Q: What does harmonic transition-state theory on RPBE//rev-vdW-DF2 give for the surface reaction CH2NCC_ads → CH2_ads + CCN_ads at the Ni/Si-terminated (111) surface of NiSi?
A: The decadic logarithm of the forward rate coefficient in s⁻¹ at 200 °C is 5.6, the decadic logarithm of the forward rate coefficient in s⁻¹ at 300 °C is 7.3, the decadic logarithm of the forward rate coefficient in s⁻¹ at 400 °C is 8.4 and the log10 of the site-normalized backward rate constant in s⁻¹ at unit coverages, 300 °C is -0.5.